PBEsol run on KZrPBr2 in P-6m2 finished: single-crystal elastic constant C11 = 56.05 GPa, single-crystal elastic constant C12 = 55.64 GPa, single-crystal elastic constant C13 = 15.79 GPa, single-crystal elastic constant C33 = 66.85 GPa, single-crystal elastic constant C44 = 16.51 GPa